Simulation summary

Nb3PoI7 (space group No. 156) by r2SCAN+rVV10 → theoretical minimum direct band gap with spin-orbit coupling 0.45 eV
Al4SnO7 (space group No. 31) by r2SCAN → theoretical minimum direct band gap with spin-orbit coupling 4.39 eV
Ba2SeI2 (space group No. 166) by r2SCAN+rVV10 → theoretical minimum direct band gap with spin-orbit coupling 3.13 eV
InPaI6 (space group C2/m) by r2SCAN+rVV10 → theoretical minimum direct band gap with spin-orbit coupling 0.83 eV